Computed values

RPBE//r2SCAN+rVV10 run on H/Si(110) surface, H-covered everywhere but the reaction site, reaction AlCl3(g) → AlCl2* + Cl* (dissociative adsorption) at two bonded surface atoms (bare Si and bare Si), slab model with a 1.25 nm² lateral cell (remark: r2SCAN+rVV10 missed its lab check on barriers; a higher saddle may lie on the way; the saddle covers only a later part of the step) finished: activation barrier from the start of the path = 0.02 eV, apparent activation energy (TS relative to the separated reactants) = -1.18 eV, reverse barrier = -0.01 eV
HSE06-D3(BJ)//r2SCAN+rVV10 run on amorphous SiO2 with 4.1 OH per nm², carrying the product of O-H* + MoCp2H2 → O-MoH(C5H5)2* + H2, reaction MoH(C5H5)2* + H2 → MoH2(C5H5)2* + H* (with that H on an atom that held the fragment), 1.45 nm² of surface per supercell (remark: not checked against measurements; an approximate top, which may be no true saddle; one patch of a glass that a learned potential made; the precursor's own reaction is doubtful; the slab has a lower form) finished: activation energy Ea referenced to the adsorbed state = 1.23 eV, apparent barrier (transition state vs. separated reactants) = 1.07 eV